Simulation summary

Within ωB97M-V//PBE0-D3(BJ), gaseous In(dmamp) (dmamp: 1-dimethylamino-2-methyl-2-propoxo) is found to have a ground-state multiplicity of 1.
The reaction Ni* + NbF5(g) → [1 Nb in Ni's place, with 3 F adsorbed]* + NiF2(g) at a top Ni atom (originally bonded to 5 O) on (100)-oriented NiO with a clean surface (cell area 1.38 nm²) was studied in rev-vdW-DF2//r²SCAN+rVV10 (remark: not checked against measurements), where its conversion reaction energy equals 0.97 eV.
Interstitial Pt in alpha-quartz SiO2 in P3221 (net spin 1 μB at charge -1 and 0 μB at charge -2, in a metastable form at charge -2) was studied in DD-r²SCAN (remark: one charge is never the lowest (negative U)), where its configuration coordinate displacement ΔQ for the -1/-2 transition equals 6.75 amu^½ Å and its ΔR<sub>max</sub> between charge states -1 and -2 equals 0.38 Å.
a missing Ir atom in the fcc Ir(111) surface (without surface reconstruction) was studied in RPBE (remark: not checked against measurements), where its formation energy E<sub>f</sub>, bulk reference equals 1.45 eV.
Within ωB97M-V/SMD//B3LYP-D4, the first transition state in the aqueous cleavage of the Si-C bond of Si(OH)3-C(SiH3)3 (a cluster model of SiC or SiCO) by HF2⁻ (3 further explicit waters, etchant at 1 mol/L, associative path; at this point: Si-F forms) is found to have a Wiberg bond order between the central Si and the leaving C of 0.71, a net atomic charge of the silicon centre from intrinsic atomic orbitals of 1.82 e, a q<sub>IAO</sub>(leaving C) of -1.45 e and a bond order (Wiberg) of the nascent Si–F bond of 0.15.
MoO2Cl2 adsorbed on a full inhibitor layer of butylamine (bound by BuNH2 → C4H10N* + ½ H2; 5.6 per nm²) on clean TiN (100) facet (supercell area of 1.78 nm²) was studied in optB88-vdW//r²SCAN+rVV10 (remark: not checked against measurements; it binds more strongly between the inhibitors), where its molecular ΔE<sub>ads</sub> (negative for binding) equals -0.71 eV.
the gas-phase dissociative electron attachment e⁻ + InHI → InH⁻ + I was studied in r²SCAN-D4//ωB97X-D3(BJ) (remark: not checked against measurements), where its 0 K thermochemical threshold energy equals 1.39 eV.
Within HSE06 ΔSCF on r²SCAN+rVV10 geometries, a C atom (in C3H9Si; bonded to 3 H and Si; one of 3 alike) of reacted SiHMe3 (split into C3H9FSi (with F from the slab, with no bond to the surface) and H (on Si)) on fluorine-passivated Si(100)-2×1 surface with a single F on every dimer atom (coverage 0.85 × 10¹⁴ cm⁻²) (remark: not checked against measurements; other products may be lower) is found to have a core-level C 1s binding-energy shift (relative to C bonded to 3 H and Si in gaseous SiHMe3) of 0.13 eV.